DFT results

Crystal	Functional	Remark	E_segr vs the solute in its ground-state site in bulk Ag (<0 = bound) [eV]
Ni diffusion within the Σ5 symmetric tilt grain boundary with (310) boundary plane and [001] tilt axis in fcc Ag	RPBE	the same calculation in r2SCAN missed its lab check	-0.26